| compound | space group | system | method | remark | result |
|---|---|---|---|---|---|
| post-reaction complex of the silylation TaCl₅ + Si₂Cl₆ → Ta(SiCl₃)Cl₄ + SiCl₄ in the gas phase | - | singlet spin state | ωB97X-D3(BJ) | - | entropy at 298 K and 1 bar relative to the separated reactants -157.0 J/(mol K); Ta-Cl distance (additional bond between the two reactants) 2.83 Å; Ta-Cl Mayer bond order (additional bond between the two reactants) 0.32; total Hirshfeld charge on the first reactant's atoms -0.05 e |
| amorphous form of InGaZnO₄ | - | In atom (with a share of the trapped electrons; neighbours O at 2.05, 2.22, 2.31, 2.32 and 2.47 Å; nearest metal In at 2.84 Å; 2.14 Å from the defect) at an O vacancy (charge 0; the missing O was bonded to 3 In and 1 Zn; nearest metals In at 1.3 Å, In at 2.1 Å, Zn at 2.2 Å, In at 2.9 Å and Ga at 3.0 Å) | r²SCAN | a learned potential made the glass | gain of s electrons in the atom's sphere (relative to the same atom without the defect) 0.09 |
| PdSi (palladium monosilicide) | Pnma, no. 62 | randomly located silicon vacancy defects (V_Si), Si-site fraction 12%, overall site fraction 6.2/100 | GGA-PBEsol | a cell changed shape, which a film might not allow | shortest distance from Si to the nearest Si 2.53 Å; shortest distance from Si to the nearest Pd 2.33 Å; shortest distance from Pd to the nearest Pd 2.79 Å |
| GaN (gallium(III) nitride) | - | aluminum at the gallium position complexed with a native nitrogen interstitial, q = -1 | r²SCAN | such values missed their lab check | initial-state N 1s binding-energy shift from the perfect crystal (one atom 0.9 Å from the defect's centre) -1.51 eV; initial-state N 1s binding-energy shift from the perfect crystal (one atom 1.5 Å from the defect's centre) -0.69 eV; initial-state N 1s binding-energy shift from the perfect crystal (one atom 2.1 Å from the defect's centre) -1.11 eV; initial-state N 1s binding-energy shift from the perfect crystal (one atom 2.3 Å from the defect's centre) -0.63 eV; initial-state N 1s binding-energy shift from the perfect crystal (one atom 2.7 Å from the defect's centre) -0.74 eV; initial-state N 1s binding-energy shift from the perfect crystal (one atom 3.2 Å from the defect's centre, the lower in value of 2 sorts there) -0.92 eV |
| a Si dangling bond (backed by two Si and one O) near the interface of Al2O3 on Si(001) | - | 0.6 Å into the Si from interface 1, the upper (001) face of Si against Al2O3 | HSE | one site in one model | net spin moment (charge state +1) 0.00 μB; length of the Si atom's shortest bond, to O (charge state +1) 1.695 Å; intrinsic atomic orbital (IAO) charge of the Si atom (charge state +1) 0.97 e |
| 4-layer stack of InSe in AbbA BccB CbbC AccA stacking | - | stacking written from the bottom layer up, anion sites capitalized | DFT-LDA | not checked against measurements; the LDA lacks long-range dispersion | interlayer binding energy (per interface) 10.08 meV/Å² |
| Ti(NH₂)F₂ on N/Ti-terminated TiN(100) | - | - | optB88-vdW//rev-vdW-DF2 | the same calculation in rev-vdW-DF2 missed its lab check | formation energy (against Ti(s), HF(g), NH3(g) and H2(g)) -5.42 eV |
| gas-phase reaction between MoOCl₃ and SiCl₂ yielding the insertion product MoO(SiCl₃)Cl₂ | - | - | ωB97M-V//ωB97X-D3(BJ) | this method missed its lab check on activation energies | transition-state enthalpy at 298 K (relative to the separated reactants, doublet path, step 2 of 2) -123.7 kJ/mol |